r2SCAN molecular dynamics run on two-dimensional MoS2 monolayer, one impact of a neutral 25 eV F atom, incident along the normal, aimed at a point 0.1 Å from the highest Mo atom, on a line that passes 1.77 Å from S at the top and 1.80 Å from S at the top, slab at 0 K (remark: one trajectory, not a mean) finished: kinetic energy of the retained atoms at the end of the 688 fs run = 7.04 eV, final potential energy gain after 688 fs = 7.04 eV, cumulative energy removed by heat-bath damping at the end of the run (t = 688 fs) = 3.57 eV
r2SCAN+rVV10 run on clean Ge(111)-2×2 adatom surface, neutral S atom on Ge's site, 1.66 nm² cell (remark: this method missed its lab check; the dopant has lost some of that site's bonds) finished: E_seg from the 6th atomic layer to the adatom site, negative = favorable = -1.65 eV
DFT-PBEsol run on Σ3 (22-1)/(001)[1-10] asymmetric tilt grain boundary in fcc Cu, pulled along its normal at 0 K with the lateral lattice held, 42-site bicrystal 2.5 Å across at its narrowest with boundaries 13 Å apart, 450 eV cutoff, strain counted from the clean bicrystal's length, tension positive finished: normal component of stress at 18% extension = 21.8 GPa, normal component of stress at 19.5% extension = 22.7 GPa
rev-vdW-DF2 run on bilayer of BiTeI (Te-Bi-I from the bottom) in AbC BaC stacking, sites lettered from the bottom, anions in capitals (remark: not checked against measurements; sensitive to the choice of valence shells) finished: energy measured from that of the AbC AcB stacking sequence = -3.65 meV per unit cell, vertical separation between the closest atomic planes of neighboring layers = 3.187 Å
DFT-PBEsol run on Cl substituting for Sc at the metastable form of the coincidence interface of Al3Sc(111) with N-terminated wurtzite AlN(000-1), one solute atom per 1.16 nm², matched at 4:13 surface cells, rotated by 13.9°, AlN strained by 3.2% and 3.2% (remark: not checked against measurements; an idealized interface, with no sites tried inside the AlN; the clean interface may be only metastable; the solute relaxes over 1 Å off that site) finished: lowest segregation energy, referenced to a substitutional site in bulk Al3Sc (negative values favour segregation) = -3.05 eV
LAK on r2SCAN geometries run on amorphous oxide of In and Zn in the atomic ratio 1:5, In atom (bonded to 5 O at 2.09 to 2.18 Å), defect-free, quenched sample 5 (remark: such values missed their lab check, which had only other elements; a learned potential made the glass) finished: ¹¹⁵In quadrupolar coupling constant C_Q = 199 MHz
r2SCAN+rVV10 run on GaN(10-10) with NH2 and H coadsorbed one per site on all first-layer Ga and N atoms respectively, band of the Ga-N stretch of NH2 bonded to Ga (2 modes per cell) at the reacting site before the step N-H* + SiMe3(NMe2) → N-SiMe3* + HNMe2, 1.0 nm² cell finished: harmonic wavenumber of the lowest mode in the band = 588 cm⁻¹, harmonic vibrational frequency of the band's highest mode = 598 cm⁻¹
DFT-HSE06 run on diamond (C), substitutional Sb dopant, charge 0, spin 1/2, about C3v symmetry, nucleus: C with 4 C at 1.53 to 1.57 Å, 2.97 Å from the atom with the most spin, mean of 3 alike (remark: the cell is far too small for this state) finished: smallest-magnitude principal component of the carbon-13 HFC tensor = 39.1 MHz, intermediate-magnitude principal value of the ¹³C hyperfine tensor = 39.8 MHz, principal ¹³C hyperfine coupling constant of largest magnitude = 42.1 MHz, core contribution to A_iso(¹³C) = 0.41 MHz
RPBE at r2SCAN's lattice run on AlN, complex formed by a N vacancy defect and a Si-for-Al substitution, charge -1, Cs symmetry finished: average distance between the defect Si atom and 3 neighboring N atoms = 1.854 Å
DFT-HSE06 run on hafnon (HfSiO4), complex formed by an Y-for-Hf substitution and an Y-for-Hf substitution, charge 0, spin 1, about C2h symmetry, nucleus: O with 1 Si at 1.59 Å, 1 Hf at 2.10 Å and 1 Y at 2.36 Å, 2.49 Å from the atom with the most spin, mean of 2 alike finished: ¹⁷O Fermi contact term = -0.15 MHz, anisotropic ¹⁷O hyperfine coupling constant b (A∥ = a + 2b) = -2.01 MHz, ¹⁷O nuclear quadrupole coupling e²Qq/h = -3.13 MHz, asymmetry parameter η = 0.03, N↑ − N↓ in the atom's Voronoi cell = 0.023 electrons, local p-channel spin population (PAW-sphere projection) = 0.021 electrons
ωB97M-V/SMD//B3LYP-D4 run on TS3 for H2O-mediated Si-O bond rupture in Si(OSiH3)(OH)2-OH, a cluster representing SiO2, in aqueous solution, 3 further explicit waters, in pure water, associative path; at this point: 2 H transfers finished: WBI of the Si–O bond to the leaving group = 0.52, IAO partial charge of the central Si = 1.86 e, partial charge on the leaving oxygen from intrinsic atomic orbital analysis = -0.87 e
r2SCAN+rVV10//rev-vdW-DF2 run on loss of one I atom from adsorbed AlClI to the surface, forming AlCl* and I*, on Al-terminated NiAl(100) (remark: the same calculation in rev-vdW-DF2 missed its lab check; the saddle is mainly another motion than the bond's breaking) finished: ETS − EIS, with the adsorbed reactant as initial state = 0.02 eV
LAK on r2SCAN geometries run on amorphous In-Ga-Zn-O (In:Ga:Zn = 2:3:1), Ga atom (bonded to 4 O at 1.82 to 1.90 Å), defect-free, quenched sample 5 (remark: such values missed their lab check; a learned potential made the glass) finished: gallium-71 quadrupolar coupling C_Q = 15.7 MHz
HSE06-D3(BJ) on r2SCAN+rVV10 geometries run on a parallel bilayer of MgCl2 on ZrS2 in AbC BcA stacking, sites lettered from the bottom, anions in capitals, strained to a common lattice (remark: not checked against measurements; sensitive to the layer spacing, which this method didn't relax) finished: ΔE relative to AbC AbC stacking = 11.34 meV per unit cell
collision-limit rate theory on ωB97M-V//ωB97X-D3(BJ) run on vapor-phase ligand metathesis of TiH3F with AlH3 giving TiH4 and AlH2F (remark: not checked against measurements; no saddle was found, and the real rate may be far lower; the pair may be trapped as a complex) finished: decadic logarithm of an upper limit on the probability that a collision results in reaction at 100 °C in the high-pressure limit = -7.8, decadic logarithm of an upper limit on the probability that a collision results in reaction at 200 °C in the high-pressure limit = -6.1, decadic logarithm of an upper limit on the probability that a collision results in reaction at 300 °C in the high-pressure limit = -5.0, decadic logarithm of an upper limit on the probability that a collision results in reaction at 400 °C in the high-pressure limit = -4.3
TASK on r2SCAN+rVV10 geometries run on (111)-oriented polar orthorhombic Hf0.5Zr0.5O2 (space group Pca2_1) between short-circuited (0001)-oriented ruthenium electrodes, 6 cation planes thick, ordered alloy, hcp Ru strained to fit the film, abrupt single-domain model, polarization counted from cubic fluorite, with Ta in place of the metal of the electrode's first plane at its top interface, polarized toward the top interface (remark: the same calculation in HSE06 missed its lab check; the film became distorted at an interface) finished: electron Schottky barrier height with polarization pointing away from the interface = 2.11 eV, conduction-band offset from the electrode Fermi level (P toward the interface) = 1.50 eV, hole SBH at the interface on the tail side of the polarization vector = 3.21 eV, Schottky barrier for holes ΦBp (P toward the contact) = 3.82 eV
r2SCAN+rVV10 run on hydrogenated amorphous silicon, with 10% H (modelled as H12Si108), reaction Si-H + CH3OH → Si-OCH3 + H2 of one molecule with one Si-H bond, at one 1.49 Å bond picked for a low product, with the attacked Si bonded to 1 H and 3 Si, and the leaving H to 1 Si, with the molecule beside it, before it reacts (remark: a learned potential made the glass) finished: atoms-in-molecules (AIM) charge on the Si undergoing attack = 0.66 e, Bader effective charge of the departing H atom = -0.63 e, AIM charge on the oxygen atom from the reactant molecule = -1.18 e, q_Bader(transferred H) = 0.59 e
DFT-HSE06 run on cubic Y2O3 (space group Ia-3, No. 206), vanadium-for-Y substitution, on the Y site with 6 O neighbours at a mean 2.28 Å, net spin 2 μB at charge 0 and 3 μB at charge -1 (remark: the host also self-traps holes; such barriers missed their lab check, and real ones can be far lower) finished: classical hole-capture energy barrier from the crossing of the configuration-coordinate curves, initial charge -1 = 1.58 eV, non-radiative hole-capture barrier by Marcus theory, starting from charge state -1 = 1.53 eV
r2SCAN + harmonic transition-state theory run on three-coordinated Si dangling-bond site (all three neighbours O) near the interface of SiO2 on a Si(001) substrate, interface model 3, 3.6 Å into the amorphous SiO2 from interface 2, total charge 0, reaction: Si-H + NH3 → Si-NH2 + H2 (remark: one path at one site in one model; the products have a lower arrangement; only H's modes are counted; no tunnelling; not checked against measurements) finished: hydrogen-to-deuterium isotope effect on the backward reaction rate at 125 °C = 1.8, hydrogen-to-deuterium isotope effect on the backward reaction rate at 400 °C = 1.9
r2SCAN+rVV10 run on Ni(111) surface with an adatom, reaction NiCl2* + pyridine(g) → NiCl2(py)* (py = pyridine) at the added Ni atom (originally bonded to 3 Ni), 1.30 nm² cell (remark: not checked against measurements; a state may be metastable) finished: reaction energy for uptake of the ligand = -2.21 eV
r2SCAN on r2SCAN+rVV10 geometries run on non-crystalline In2O3, reaction In-O + H2 → In-H + H-O of one molecule with one In-O bond, at one 2.24 Å bond picked as typical, with the attacked In bonded to 6 O, and the leaving O to 4 In at angles of 97°, 99° and 111° to the bond (remark: barely checked against measurements; a learned potential made the glass; probably about 0.2 eV too low, to judge by coupled cluster on molecules; the search is unsure in glasses with a metal; reducing the cations instead may be far more favourable) finished: TS energy (relative to the isolated molecule and bare glass) = 1.90 eV, Ea (from the molecule's lowest state next to the bond) = 0.38 eV
LAK on r2SCAN geometries run on amorphous oxide of Ga and Zn in the atomic ratio 1:1, Zn atom (bonded to 4 O; 3.04 Å from the defect) at an O vacancy holding one H (charge -1; as H on metal; the missing O was bonded to 2 Ga and 1 Zn; nearest metals Ga at 1.7 Å, Ga at 2.0 Å, Zn at 2.2 Å, Ga at 3.6 Å and Ga at 3.6 Å) (remark: such values missed their lab check; a learned potential made the glass; metals trap two of the electrons) finished: ⁶⁷Zn quadrupolar coupling constant C_Q = 30.2 MHz
r2SCAN ΔSCF on HSE06 geometries run on Si3N4/Al0.25Ga0.75N structure with polar interfaces, N atom (bonded to 1 H at 1.01 Å, 1 Al at 1.91 Å and 2 Ga at 1.96 to 1.97 Å; bonded to the added H; 6.1 Å into the Al0.25Ga0.75N from the interface at the N face (000-1) of Al0.25Ga0.75N) at interstitial H (charge +1; 5.1 Å into the Al0.25Ga0.75N from the interface at the N face (000-1) of Al0.25Ga0.75N) in a stack (remark: atoms' shifts narrowly missed their lab check; one small model of the interface) finished: ΔBE (N 1s, same atom, with defect minus without) = 1.39 eV
r2SCAN with HSE06 band edges run on Dy2O3 (space group Ia-3, No. 206), Al-for-Dy substitution, on the 8a site with 6 O neighbours at a mean 2.28 Å, with the pure elements as reservoirs (remark: the guest's 4f shell is frozen; not checked against measurements) finished: ΔHf (EF = E_VBM + Eg/2) = 3.03 eV
DFT-PBEsol run on Sb substituting for Si at the coincidence interface of Si-terminated NiSi2(111) with O-terminated α-quartz SiO2(0001), one solute atom per 0.88 nm², matched at 7:4 surface cells, rotated by 19.1°, SiO2 strained by 2.4% and 2.4% (remark: not checked against measurements; an idealized interface, with no sites tried inside the SiO2; the partner has distorted) finished: lowest segregation energy, referenced to a substitutional site in bulk NiSi2 (negative values favour segregation) = -2.23 eV
DFT-r2SCAN run on amorphous oxide of In and Ga in the atomic ratio 1:5, In atom (bonded to 6 O; 3.96 Å from the defect) at an O vacancy (charge 0; the missing O was bonded to 3 Ga; nearest metals Ga at 1.9 Å, Ga at 2.2 Å, Ga at 2.4 Å, Ga at 2.6 Å and Ga at 3.9 Å) (remark: such values missed their lab check, which had only other elements; a learned potential made the glass) finished: ¹¹⁵In quadrupolar coupling constant C_Q = -198 MHz, electric field gradient asymmetry parameter = 0.38
HISS + transition-state theory with r2SCAN prefactors run on H2_i molecule in a-In-Ga-Zn-O at an In:Ga:Zn atomic ratio of 2:2:1, mean over sites beside voids (remark: a learned potential made the glass; not checked against measurements) finished: log10 rate of the lowest-barrier H2 diffusion hop, in s⁻¹, charge state 0, T = 100 °C = 3.9, log10 rate of the lowest-barrier H2 diffusion hop, in s⁻¹, charge state 0, T = 250 °C = 6.4, log10 rate of the lowest-barrier H2 diffusion hop, in s⁻¹, charge state 0, T = 400 °C = 7.8
HSE06 ΔSCF on r2SCAN+rVV10 geometries run on hydroxylated (0001) surface of wurtzite ZnO with 5.6 bridging OH groups per nm², Sn atom (in C2H7OSn; bonded to O and 2 C, and to O of the surface) of the adsorbed product of the step O-SnMe3* + H2O → O-SnMe2(OH)* + CH4 (earlier: SnMe4 binds at O-H and loses Me as CH4), coverage 0.92 per nm² (remark: its lab check passed, but had no case like this; the slab has an unscreened polarization field; the slab's own field lowers the top's lines by roughly 0.2 eV against the substrate's; its calibration, in a metal, may not carry over; the product may have lower forms) finished: BE(Sn 3d5/2) relative to E_vac of the surface prior to adsorption (single-line experimental calibration) = 490.04 eV
r2SCAN on HSE06 geometries run on monoclinic HfO2, complex formed by N in an interstitial position and a Nb-for-Hf substitution, charge -1, spin 1/2, about C1 symmetry, nucleus: Hf with 7 O at 2.03 to 2.27 Å, 3.95 Å from the atom with the most spin (remark: this charge is never the stable one) finished: N↑ − N↓ in the atom's Voronoi cell = 0.005 electrons
DFT-r2SCAN run on amorphous InGaZnO4 (cooled at 270 K/ps), O atom (neighbours Ga at 1.87 Å (which has 4 O), In at 2.15 Å (4 O), In at 2.21 Å (6 O), In at 2.54 Å (6 O); 3.45 Å from the defect) at an O vacancy holding one H (charge 0; as H on metal; the missing O was bonded to 1 In, 1 Ga and 2 Zn; nearest metals Ga at 1.8 Å, Zn at 1.9 Å, Zn at 2.2 Å, In at 2.4 Å and Zn at 3.4 Å) (remark: a learned potential made the glass; it may ionize in a larger cell; this form is never the stable one in HSE06) finished: s-orbital spin population in the atom's PAW sphere = 0.007 electrons, l = 1 projected spin population in the atom's PAW augmentation sphere = 0.040 electrons
binary-encounter-Bethe (BEB) theory on G0W0 levels//ωB97X-D3(BJ) run on gaseous GaHEt, name: ethylhydridogallium (remark: not checked against measurements) finished: total electron ionization cross section at 8 eV = 0.0994 Å², total electron ionization cross section at 10 eV = 0.454 Å², total electron ionization cross section at 12 eV = 0.998 Å², total electron ionization cross section at 15 eV = 2.13 Å², total electron ionization cross section at 20 eV = 4.47 Å², total electron ionization cross section at 30 eV = 7.54 Å²
HSE06 on r2SCAN geometries run on amorphous oxide of In and Zn in the atomic ratio 1:1, O atom (bonded to 1 In and 2 Zn; 2.76 Å from the defect) at interstitial H (charge +1; as a hydroxyl; nearest metals Zn at 2.3 Å, Zn at 2.3 Å, Zn at 2.6 Å, Zn at 2.9 Å and In at 3.0 Å) (remark: such values missed their lab check; a learned potential made the glass) finished: ¹⁷O C_Q = 5.14 MHz